Simulation summary

Crystal, Case, Functional, Result
first intermediate in the aqueous oxidation of the Si-Si bond of Si(OH)3-SiH(SiH3)2 (a cluster model of silicon) by peracetic acid, "3 further explicit waters, etchant at 1 mol/L, multistep oxidation; at this point: adduct", B3LYP-D4/C-PCM, length of the Si–Si bond to the leaving group 2.373 angstrom
first intermediate in the aqueous cleavage of the Si-Si bond of Si(SiH3)3-SiH3 (a cluster model of silicon) by water (helped by H3PO4), "3 further explicit waters, etchant at 1 mol/L, associative path; at this point: adduct", B3LYP-D4/C-PCM, length of the Si–Si bond to the leaving group 2.828 angstrom; new Si–O bond length 1.807 angstrom; new bond–leaving group bond angle 177 °
the intermediate in the aqueous oxidation of the Si-Si bond of SiH(SiH3)2-SiH3 (a cluster model of silicon) by HO2⁻, "4 further explicit waters, etchant at 1 mol/L, multistep oxidation; at this point: with the bond whole", B3LYP-D4/C-PCM, length of the Si–Si bond to the leaving group 2.359 angstrom
the first intermediate in the aqueous cleavage of the Si-Si bond of Si(SiH3)F2-SiH3 (a cluster model of silicon) by water, "6 further explicit waters, in pure water, associative path; at this point: adduct", B3LYP-D4/C-PCM, length of the Si–Si bond to the leaving group 2.359 angstrom; new Si–O bond length 1.709 angstrom; new bond–leaving group bond angle 118 °
first intermediate in the aqueous cleavage of the Si-Si bond of SiH(SiH3)(OH)-SiH3 (a cluster model of silicon) by NH2O⁻, "3 further explicit waters, etchant at 1 mol/L, associative path; at this point: adduct", B3LYP-D4/C-PCM, length of the Si–Si bond to the leaving group 2.362 angstrom
second intermediate on the aqueous NH2O⁻ pathway for breaking the Si-Si bond of the Si(SiH3)2F-SiH3 silicon cluster, "3 further explicit waters, etchant at 1 mol/L, associative path; at this point: adduct", B3LYP-D4/C-PCM, length of the Si–Si bond to the leaving group 2.428 angstrom
third transition state in the aqueous cleavage of the Si-Si bond of Si(SiH3)F2-SiH3 (a cluster model of silicon) by F⁻, "6 further explicit waters, etchant at 1 mol/L, associative path; at this point: H transfer", B3LYP-D4/C-PCM, length of the Si–Si bond to the leaving group 4.709 angstrom; imaginary frequency magnitude 513 1/cm
the first transition state in the aqueous cleavage of the Si-Si bond of Si(SiH3)F2-SiH3 (a cluster model of silicon) by HF2⁻, "6 further explicit waters, etchant at 1 mol/L, associative path; at this point: Si-F forms", B3LYP-D4/C-PCM, length of the Si–Si bond to the leaving group 2.343 angstrom; imaginary frequency magnitude 70 1/cm; forming Si–F bond distance 2.297 angstrom; bond angle between the attacking and departing groups 76 °
first intermediate in the aqueous cleavage of the Si-Si bond of SiH2(SiH3)-SiH3 (a cluster model of silicon) by OH⁻, "2 further explicit waters, etchant at 1 mol/L, associative path; at this point: adduct", B3LYP-D4/C-PCM, length of the Si–Si bond to the leaving group 2.349 angstrom; new Si–O bond length 1.899 angstrom; new bond–leaving group bond angle 95 °